Computed values

amorphous SiO<sub>2</sub> surface bearing 4.1 OH groups per nm², reaction [C7H5O2]* + MoO2Cl2 → Cl* + [C7H5O2]MoO2Cl at a full inhibitor layer of benzoic acid (bound by PhCOOH + OH* → C7H5O2* + H2O; 3.4 per nm²), 1.45 nm² surface unit cell; r2SCAN+rVV10 (remark: not checked against measurements; a higher saddle may lie on the way; from a constrained structure, not a true saddle; one patch of a glass that a learned potential made; the slab has a lower form); energy of the transition state with respect to the separated reactants: 0.91 eV; surface reaction barrier starting from the adsorbed state: 1.39 eV
pristine Ru(0001), reaction [C4H10O3Si]* + Ru(tmm)(CO)3 → [C4H10O3Si]Ru(tmm)(CO)2* + CO (Ru(tmm)(CO)3 = tricarbonyl(trimethylenemethane)ruthenium) at a full inhibitor layer of butyltrihydroxysilane (bound by Si(nBu)(OH)3 → SiC4H11O3* + ½ H2; 5.1 per nm²), less one molecule per cell,, 1.57 nm² surface unit cell; r2SCAN+rVV10 (remark: the reference layer relaxed to a lower form); Bader charge of the reacting O atom at the transition state: -1.45 e; Bader charge of the reacting Ru atom at the transition state: 0.89 e; Bader charge of the reacting C atom at the transition state: 1.12 e
distorted bare cubic TaN(100) surface, reaction butanal → C4H7O* + H* (by C-H scission, with the H going to the surface's N), 1.54 nm² surface unit cell; r2SCAN+rVV10 (remark: its electronic state is in doubt; the ideal slab's distortion is peculiar to this cell); H–N separation at the saddle point for the bond that forms: 1.22 Å; d<sub>TS</sub>(C–H) of the bond cleaved in the reaction: 1.48 Å; lower bound on the magnitude of the imaginary vibrational frequency at the transition state: 1084 cm⁻¹
amorphous TiO<sub>2</sub> surface bearing 4.1 OH groups per nm², reaction Ru(acac)2(CO)2 → Ru(acac)2(CO)* + CO (Ru(acac)2(CO)2 = bis(acetylacetonato)dicarbonylruthenium), 1.46 nm² surface unit cell; r2SCAN+rVV10 (remark: one patch of a glass that a learned potential made); bond distance of the new Ru-O bond in the final state: 2.16 Å
bare TiN(100), bis(ethylcyclopentadienyl)ruthenium adsorbed on a full inhibitor layer of p-toluidine (bound by toluidine → C7H8N* + ½ H2; 5.6 per nm²), less one molecule per cell,, 1.78 nm² cell; transition-state theory on rev-vdW-DF2//r2SCAN+rVV10 (remark: not checked against measurements; with estimated vibrations); lg(k<sub>des</sub>/s⁻¹), molecular desorption, T = 150 °C: 11.8
amorphous MoO3 with 4.1 OH per nm² (a model of molybdenum's native oxide), reaction C2H3O2* + H2O → AcOH + OH* at a full inhibitor layer of acetic acid (bound by AcOH + OH* → C2H3O2* + H2O; 4.1 per nm²), 1.46 nm² cell; ωB97M-V//r2SCAN+rVV10 (remark: r2SCAN+rVV10 missed its lab check on layers' densities and losses; one patch of a glass that a learned potential made); ΔE<sub>r</sub> for non-interacting reactants going to non-interacting products: -0.20 eV
amorphous HfO<sub>2</sub> surface bearing 6.7 OH groups per nm², reaction O-H* + HfCl4 → O-HfCl3* + HCl at a full inhibitor layer of 1,2,4-triazole (bound by triazole + OH* → C2H2N3* + H2O; 4.2 per nm²), less one molecule per cell,, cell footprint 1.19 nm², gas pressure set to 10 Pa; transition-state theory on ωB97M-V//r2SCAN+rVV10 (remark: not checked against measurements; an unconfirmed saddle; one patch of a glass that a learned potential made; with estimated vibrations); Arrhenius E<sub>a</sub> of the reaction from the adsorbed state at 250 °C: 1.22 eV; log10 k<sub>fwd</sub> (k<sub>fwd</sub> in s⁻¹, adsorbed reactant) at 250 °C: 1.4; log10 of the reactive sticking coefficient at 250 °C: -1.8
pristine Cu(111), reaction Ru(acac)2(CO)2 → Ru(acac)(CO)2* + acac* (Ru(acac)2(CO)2 = bis(acetylacetonato)dicarbonylruthenium), 1.48 nm² surface unit cell; RPBE//r2SCAN+rVV10 (remark: r2SCAN+rVV10 missed its lab check on barriers; a higher saddle may lie on the way; the adsorbed molecule has a nearly broken bond); surface reaction barrier starting from the adsorbed state: 0.26 eV
fully OH-covered 4H-SiC(0001) with one OH on each top Si site, reaction O-H* + HfCp(NMe2)3 → O-Hf(NMe2)3* + CpH (HfCp(NMe2)3 = (cyclopentadienyl)tris(dimethylamido)hafnium), 0.98 nm² surface unit cell; rev-vdW-DF2//r2SCAN+rVV10 (remark: not checked against measurements; on the hexagonally stacked one of this polytype's two terraces; other bonds change too); ΔE<sub>r</sub> for non-interacting reactants going to non-interacting products: -0.97 eV
bare Mo(110), reaction [O]* + Mo(CO)6 → [O]Mo(CO)5* + CO at a full inhibitor layer of acetic acid (bound by AcOH → C2H3O* + O* + ½ H2; 3.9 per nm²), 1.54 nm² cell; rev-vdW-DF2//r2SCAN+rVV10 (remark: not checked against measurements; the top may be a constrained point on the way into the layer); energy of the transition state with respect to the separated reactants: 0.72 eV
pristine W(110), reaction SiH3(NSi2H6) → SiH3* + NSi2H6* at a full inhibitor layer of aniline (bound by aniline → C6H6N* + ½ H2; 2.7 per nm²), cell footprint 1.48 nm², gas pressure set to 10 Pa; transition-state theory on rev-vdW-DF2//r2SCAN+rVV10 (remark: not checked against measurements; an unconfirmed saddle; other bonds change too; the product can fall back, so it assumes a further step that takes 1 s; the true top may be higher; with estimated vibrations); log10 of net reaction events per site per second at 150 °C, disregarding competing reactions: -1.7; log10 of net reaction events per site per second at 250 °C, disregarding competing reactions: -4.8; log10 of net reaction events per site per second at 350 °C, disregarding competing reactions: -6.8
Al<sub>2</sub>O<sub>3</sub> (amorphous, 7.2 surface F per nm²), reaction [C6H6N]H* + Ru(EtCp)2 → [C6H6N]Ru(EtCp)* + EtCpH (Ru(EtCp)2 = bis(ethylcyclopentadienyl)ruthenium) at a full inhibitor layer of aniline (bound by aniline → aniline*; 0.9 per nm²), cell footprint 1.11 nm², gas pressure set to 10 Pa; transition-state theory on optB88-vdW//r2SCAN+rVV10 (remark: not checked against measurements; an unconfirmed saddle; one patch of a glass that a learned potential made; the slab has a lower form; with estimated vibrations); Arrhenius E<sub>a</sub> of the reaction from the adsorbed state at 250 °C: 1.94 eV; log10 k<sub>fwd</sub> (k<sub>fwd</sub> in s⁻¹, adsorbed reactant) at 250 °C: -5.2; log10 of the rate constant of the reverse reaction in s⁻¹ at 250 °C: 7.6; log10 of the reactive sticking coefficient at 250 °C: -14.3